1. orthorhombic Ir2AsO5 [Pnma, #62]: r²SCAN+rVV10 formation energy per atom -0.9 eV/atom
2. MnZr3N5 [C2/m]: r²SCAN formation energy per atom -1.5 eV/atom